First-principles data

1. cuprite (Cu2O), H_i–Cl_O center, charge -2, C1 symmetry: PBEsol at r²SCAN's lattice (remark: the structure may be metastable in r2SCAN) shortest H–Cu bond length at the defect 1.560 angstrom